{"compound": "GeSiC2", "space_group": "P-6m2", "system": "-1% uniaxial strain along [0001]", "method": "PBEsol+D3(BJ)-ATM", "theoretical band gap [eV]": 1.16}
{"compound": "W2Se3Te", "system": "atomically thin sheet, biaxial in-plane strain ε = +1.6%", "method": "r²SCAN+SOC", "theoretical band gap [eV]": 1.01}
{"compound": "trigonal GaInSb2", "space_group": "P3m1", "system": "ε_[0001] = -1.5%, uniaxial", "method": "PET-OMAD-S+D3(BJ) (machine-learned potential)", "energy relative to the unstrained cell [meV/atom]": 1.550, "uniaxial stress, positive in tension [GPa]": -1.132}
{"compound": "BaTiF6", "space_group": "R-3", "method": "DFT-PBEsol", "remark": "doubtful", "mean electron mass [m_e]": 5.68}
{"compound": "B11 AgZr", "method": "MEAM (force field)", "elastic constant C44 [GPa]": 49.69, "Poisson's ratio (Hill average)": 0.372, "longitudinal speed of sound in a polycrystal [km/s]": 4.136, "transverse speed of sound in a polycrystal [km/s]": 1.870, "elastic Debye temperature [K]": 231.4}
{"compound": "HgZn", "space_group": "P4/mmm", "method": "DFT-PBE", "bulk modulus [GPa]": 43}
{"compound": "rhombohedral MgSbSe3", "space_group": "R-3", "method": "PBE0@PBE", "theoretical band gap [eV]": 2.22}
{"compound": "Ga3Al3As5Sb", "space_group": "P3m1", "system": "+3% biaxial strain in the (10-10) plane", "method": "DFT-PBE", "lattice constant c [Å]": 20.80, "density [g/cm³]": 4.219, "mean distance to the nearest neighbour [Å]": 2.527, "shortest distance from Ga to its first shell of neighbours [Å]": 2.518, "longest distance from Ga to its first shell of neighbours [Å]": 2.749, "strain normal to the (10-10) plane [%]": -1.695}